Computed values

triclinic C4H6O2S2 (P-1), at 3 GPa by HSE06+D3 → calculated band gap 3.69 eV
orthorhombic EuAu (Cmcm) by PBEsol → density of states within about 0.2 eV of the Fermi level 2.331 states/eV per atom, mean Fermi velocity 1.417 10⁵ m/s, spin polarisation near the Fermi level 75.54 %, largest spin moment on one atom 6.578 μB